{"compound": "monoclinic AlCu", "space_group": "C2/m", "system": "Al self-interstitial (Alᵢ), β = 125°", "method": "r2SCAN + transition-state theory with r2SCAN vibrations", "remark": "this method missed its lab check on diffusion in compounds; its lowest form is Al on Cu's site plus Cu interstitial", "log10 of the defect's own diffusion coefficient in cm²/s at 300 °C (along c)": -12.0}